Simulation summary

According to MS-PBEl, Sn2VSe5S (Cm) has a net magnetic moment μ of 0.11 μB/atom.
According to PBEsol, rhombohedral CoAlF6 (R-3) has a net magnetic moment μ of 0.50 μB/atom.
According to PBEsol, WV3C2N2 (P-6m2) has a net magnetic moment μ of 0.08 μB/atom.
At the DD-PBE0 level, CuCrO2 (P63/mmc) (spins parallel) shows a net magnetic moment μ of 0.75 μB/atom.